Computed values

Na5SnSb (R3m) | PBE | atomic volume 27.7 Å3/atom